First-principles data

[r2SCAN+rVV10] PtSiCSn (space group R3m), on the lattice of PbSiCSn (remark: doubtful): average DOS within approximately ±0.2 eV of the Fermi level = 0.259 states/eV per atom
[DFT (PBE)] LiAg3 (space group I4/mmm): average DOS within approximately ±0.2 eV of the Fermi level = 0.298 states/eV per atom, Fermi velocity averaged over the Fermi surface = 10.64 10⁵ m/s